{"compound": "NiPt3", "space_group": "P4/nmm", "system": "on the lattice of IrPt3", "method": "PBEsol+DMFT", "largest lasting magnetic moment of any d shell in the paramagnetic regime [Bohr magnetons]": 0.484, "largest instantaneous d-shell magnetic moment [Bohr magnetons]": 1.061, "effective mass enhancement": 1.476}
{"compound": "Hf2NbSe2Te4", "space_group": "P3m1", "system": "+3% biaxial strain in the (0001) plane", "method": "PBEsol+DMFT", "largest lasting magnetic moment of any d shell in the paramagnetic regime [Bohr magnetons]": 0.338, "largest instantaneous d-shell magnetic moment [Bohr magnetons]": 1.799, "effective mass enhancement": 1.200}
{"compound": "MnSn2TaO8", "space_group": "Cmm2", "method": "PBEsol+DMFT", "largest lasting magnetic moment of any d shell in the paramagnetic regime [Bohr magnetons]": 3.893, "largest instantaneous d-shell magnetic moment [Bohr magnetons]": 3.967}
{"compound": "Cu4Ni2SiGeO10", "space_group": "Cm", "system": "+2.25% uniaxial strain along [001]", "method": "PBEsol+DMFT", "largest lasting magnetic moment of any d shell in the paramagnetic regime [Bohr magnetons]": 1.886, "largest instantaneous d-shell magnetic moment [Bohr magnetons]": 1.916}
{"compound": "CuWS2Se2", "space_group": "P-3m1", "method": "PBEsol+DMFT", "largest lasting magnetic moment of any d shell in the paramagnetic regime [Bohr magnetons]": 0.070, "largest instantaneous d-shell magnetic moment [Bohr magnetons]": 0.659, "effective mass enhancement": 1.033}
{"compound": "GdMn2Si2", "space_group": "I4/mmm", "system": "+1.6% biaxial strain in the (001) plane", "method": "PBEsol+DMFT", "largest lasting magnetic moment of any d shell in the paramagnetic regime [Bohr magnetons]": 1.876, "largest instantaneous d-shell magnetic moment [Bohr magnetons]": 2.580}
{"compound": "CsVAs2O7", "space_group": "C2", "system": "+1.5% biaxial strain in the (010) plane", "method": "PBEsol+DMFT", "largest lasting magnetic moment of any d shell in the paramagnetic regime [Bohr magnetons]": 1.961, "largest instantaneous d-shell magnetic moment [Bohr magnetons]": 2.151}
{"compound": "cubic SrVO3", "space_group": "Pm-3m", "system": "+4.5% shear strain between [110] and [001]", "method": "PBEsol+DMFT", "largest lasting magnetic moment of any d shell in the paramagnetic regime [Bohr magnetons]": 0.411, "largest instantaneous d-shell magnetic moment [Bohr magnetons]": 1.577, "effective mass enhancement": 1.642}